Calculated properties

With r²SCAN, we obtain for a substitutional Ag impurity at the Al site in nickel monoaluminide (NiAl) [Pm-3m] an Ω_rel (supercell size: 216 sites) of 4.6 Å^3, a nearest defect atom–Ni distance of 2.60 Å and a net atomic charge of the Ag defect atom from Bader analysis of -0.46 e.